Simulation summary

| Crystal | Case | Method | Result |
|---|---|---|---|
| Bi2Te2Se | 2D form, biaxial strain ε_∥ = -1% | HSE06 | computed largest energy gap near the Fermi level 1.483 eV; computed HOMO-LUMO energy gap ΔE_HL 1.483 eV |
| corundum-type titanium(III) oxide(0001) | t_film = 4.7 Å | PBE | surface energy per unit area 1.04 J m⁻² |